hybrid DFT (HSE06) run on beta-gallium sesquioxide, Sn–C complex (Sn_{Ga}–C_{O}), lowest-energy configuration for each charge state (remark: not checked against measurements) finished: lowest principal value of the elastic dipole tensor for q = -1, E_F = E_VBM (positive = expansive) = 16.7 eV, intermediate principal component of the defect elastic dipole in charge state -1, Fermi energy at the valence-band maximum, positive for a defect that expands the host = 18.8 eV, largest principal value of the elastic dipole tensor in charge state -1 with the Fermi level at the VBM (positive for lattice expansion) = 19.9 eV
DFT (PBEsol) run on rutile GeO2 (P42/mnm), interstitial Fe, in the lowest form on its migration path (remark: the supercell may bias an open shell's anisotropy; not checked against measurements) finished: lowest principal value of the elastic dipole tensor for q = +2, E_F = E_VBM (positive = expansive) = 10.0 eV, intermediate principal component of the defect elastic dipole in charge state +2, Fermi energy at the valence-band maximum, positive for a defect that expands the host = 10.3 eV, largest principal value of the elastic dipole tensor in charge state +2 with the Fermi level at the VBM (positive for lattice expansion) = 30.5 eV
DFT (r2SCAN) run on Si2N2O (Cmc21), N on O's site next to a vacancy of O, in its lowest form at each charge (remark: not checked against measurements) finished: lowest principal value of the elastic dipole tensor for q = -1, E_F = E_VBM (positive = expansive) = -7.9 eV, intermediate principal component of the defect elastic dipole in charge state -1, Fermi energy at the valence-band maximum, positive for a defect that expands the host = -4.1 eV, largest principal value of the elastic dipole tensor in charge state -1 with the Fermi level at the VBM (positive for lattice expansion) = 0.2 eV
hybrid DFT (HSE06) run on diamond cubic elemental silicon (Fd-3m), Mn–Au complex (Mn_{i}–Au_{Si}), lowest-energy configuration for each charge state finished: lowest principal value of the elastic dipole tensor for q = +1, E_F = E_VBM (positive = expansive) = 4.3 eV, intermediate principal component of the defect elastic dipole in charge state +1, Fermi energy at the valence-band maximum, positive for a defect that expands the host = 4.3 eV, largest principal value of the elastic dipole tensor in charge state +1 with the Fermi level at the VBM (positive for lattice expansion) = 13.9 eV
hybrid DFT (HSE06) run on wurtzite aluminium nitride, vacancy–S complex (Vac_{Al}–S_{N}), lowest-energy configuration for each charge state (remark: not checked against measurements) finished: lowest principal value of the elastic dipole tensor for q = -1, E_F = E_VBM (positive = expansive) = 8.4 eV, intermediate principal component of the defect elastic dipole in charge state -1, Fermi energy at the valence-band maximum, positive for a defect that expands the host = 16.3 eV, largest principal value of the elastic dipole tensor in charge state -1 with the Fermi level at the VBM (positive for lattice expansion) = 20.3 eV
DFT (r2SCAN) run on alpha-Al2O3 (R-3c), interstitial Ag, in its lowest form at each charge (remark: the same atoms are lower as another defect; not checked against measurements) finished: lowest principal value of the elastic dipole tensor for q = +1, E_F = E_VBM (positive = expansive) = 24.0 eV, intermediate principal component of the defect elastic dipole in charge state +1, Fermi energy at the valence-band maximum, positive for a defect that expands the host = 24.0 eV, largest principal value of the elastic dipole tensor in charge state +1 with the Fermi level at the VBM (positive for lattice expansion) = 41.2 eV
DD-r²SCAN run on monoclinic HfO2 (P21/c), Sc on Hf's site next to Si on Hf's site, in its lowest form at each charge (remark: not checked against measurements) finished: lowest principal value of the elastic dipole tensor for q = -1, E_F = E_VBM (positive = expansive) = -18.2 eV, intermediate principal component of the defect elastic dipole in charge state -1, Fermi energy at the valence-band maximum, positive for a defect that expands the host = 3.8 eV, largest principal value of the elastic dipole tensor in charge state -1 with the Fermi level at the VBM (positive for lattice expansion) = 9.6 eV
DD-r²SCAN run on alpha-quartz silicon(IV) oxide, Li–N complex (Li_{i}–N_{O}), lowest-energy configuration for each charge state (remark: the supercell may bias an open shell's anisotropy; not checked against measurements) finished: lowest principal value of the elastic dipole tensor for q = +1, E_F = E_VBM (positive = expansive) = -0.3 eV, intermediate principal component of the defect elastic dipole in charge state +1, Fermi energy at the valence-band maximum, positive for a defect that expands the host = 2.1 eV, largest principal value of the elastic dipole tensor in charge state +1 with the Fermi level at the VBM (positive for lattice expansion) = 3.4 eV
DFT (r2SCAN) run on 4H-SiC (P63mc), Al on Si's site next to O on C's site, in its lowest form at each charge (remark: not checked against measurements) finished: lowest principal value of the elastic dipole tensor for q = +1, E_F = E_VBM (positive = expansive) = -2.0 eV, intermediate principal component of the defect elastic dipole in charge state +1, Fermi energy at the valence-band maximum, positive for a defect that expands the host = 3.4 eV, largest principal value of the elastic dipole tensor in charge state +1 with the Fermi level at the VBM (positive for lattice expansion) = 3.6 eV
DD-r²SCAN run on c-diindium trioxide, N–Hf complex (N_{O}–Hf_{In}), lowest-energy configuration for each charge state (remark: not checked against measurements) finished: minimum principal component of the elastic dipole tensor for q = 0 (positive = expansive) = 0.3 eV, intermediate eigenvalue of the elastic dipole tensor in charge state 0 (positive for lattice expansion) = 0.7 eV, elastic dipole tensor, max. principal value (q = 0, > 0 for expansion) = 1.9 eV
DFT (PBEsol) run on zinc-blende InP (F-43m), Sc on In's site next to a vacancy of In, in the lowest form on its migration path (remark: a rival form or path lies close; the same calculation in r2SCAN missed its lab check) finished: lowest principal value of the elastic dipole tensor for q = -3, E_F = E_VBM (positive = expansive) = -11.9 eV, intermediate principal component of the defect elastic dipole in charge state -3, Fermi energy at the valence-band maximum, positive for a defect that expands the host = -10.8 eV, largest principal value of the elastic dipole tensor in charge state -3 with the Fermi level at the VBM (positive for lattice expansion) = -10.3 eV
DFT (r2SCAN) run on alpha-gallium mononitride, Ga–Ca complex (Ga_{i}–Ca_{Ga}), lowest-energy configuration for each charge state (remark: not checked against measurements) finished: lowest principal value of the elastic dipole tensor for q = +2, E_F = E_VBM (positive = expansive) = 24.7 eV, intermediate principal component of the defect elastic dipole in charge state +2, Fermi energy at the valence-band maximum, positive for a defect that expands the host = 27.0 eV, largest principal value of the elastic dipole tensor in charge state +2 with the Fermi level at the VBM (positive for lattice expansion) = 28.8 eV
DD-r²SCAN run on zinc-blende ZnTe, Zn vacancy defect (Vac_{Zn}), lowest-energy configuration for each charge state (remark: the spin is unsure; not checked against measurements) finished: minimum principal component of the elastic dipole tensor for q = 0 (positive = expansive) = -4.5 eV, intermediate eigenvalue of the elastic dipole tensor in charge state 0 (positive for lattice expansion) = 1.5 eV, elastic dipole tensor, max. principal value (q = 0, > 0 for expansion) = 3.2 eV
DFT (r2SCAN) run on Cu2O (Pn-3m), Zn on Cu's site next to Zn on Cu's site, in its lowest form at each charge (remark: not checked against measurements) finished: minimum principal component of the elastic dipole tensor for q = 0 (positive = expansive) = 0.9 eV, intermediate eigenvalue of the elastic dipole tensor in charge state 0 (positive for lattice expansion) = 1.3 eV, elastic dipole tensor, max. principal value (q = 0, > 0 for expansion) = 4.2 eV
DFT (r2SCAN) run on ZB gallium monoarsenide, Si–Ga complex (Si_{As}–Ga_{As}), lowest-energy configuration for each charge state (remark: the spin is unsure) finished: lowest principal value of the elastic dipole tensor for q = +1, E_F = E_VBM (positive = expansive) = -2.7 eV, intermediate principal component of the defect elastic dipole in charge state +1, Fermi energy at the valence-band maximum, positive for a defect that expands the host = 4.3 eV, largest principal value of the elastic dipole tensor in charge state +1 with the Fermi level at the VBM (positive for lattice expansion) = 4.7 eV
DFT (PBEsol) run on rhombohedral LaAlO3 (R-3c), interstitial Fe, in the lowest form on its migration path (remark: rough, as the host's stress is far from linear; a rival form or path lies close; the supercell may bias an open shell's anisotropy; not checked against measurements) finished: lowest principal value of the elastic dipole tensor for q = +3, E_F = E_VBM (positive = expansive) = 15.6 eV, intermediate principal component of the defect elastic dipole in charge state +3, Fermi energy at the valence-band maximum, positive for a defect that expands the host = 19.2 eV, largest principal value of the elastic dipole tensor in charge state +3 with the Fermi level at the VBM (positive for lattice expansion) = 35.8 eV